Calculated properties

FePd6Au5 [Cmmm, #65] was studied in r2SCAN, where its heat of formation equals -0.13 eV/atom.
Sc2CrF8 [C2/m, #12] was studied in r2SCAN, where its heat of formation equals -3.81 eV/atom.
Ni5Ge [Cmmm, #65] was studied in MACE-MPA-0 (machine-learned potential), where its heat of formation equals -0.16 eV/atom.
Within LDA, ScAlGe [P4/nmm] (remark: doubtful: it includes the strain energy of another functional's geometry) is found to have a heat of formation of -0.58 eV/atom.
Within HSE06, ZrNbCGe [P-3m1, #164] (remark: doubtful: it includes the strain energy of another functional's geometry) is found to have a heat of formation of -0.80 eV/atom.
Rh3Cu3Ni2 [Amm2] was studied in PBEsol, where its heat of formation equals 0.12 eV/atom.
Within r2SCAN, Ta3NbPt5 [Imm2, #44] is found to have a heat of formation of -0.55 eV/atom.
Sc3MnC3 [Cmcm, #63] was studied in PET-OMat-S (machine-learned potential), where its heat of formation equals -0.51 eV/atom.
Ta4Ti2SnPb [C2, #5] was studied in HSE06 (remark: doubtful: it includes the strain energy of another functional's geometry), where its heat of formation equals -0.05 eV/atom.
La3Al2Ga2 [Immm, #71] was studied in PET-MAD-S 1.6 (machine-learned potential), where its heat of formation equals -0.60 eV/atom.
ordered In0.6Ga0.4As0.4Sb0.6 [I-4m2, #119] was studied in HSE06 (remark: doubtful: it includes the strain energy of another functional's geometry), where its heat of formation equals -0.26 eV/atom.
InGaAl4SbAs5 [Cm, #8] was studied in r2SCAN+D3(BJ) (remark: doubtful: it includes the strain energy of another functional's geometry), where its heat of formation equals -0.45 eV/atom.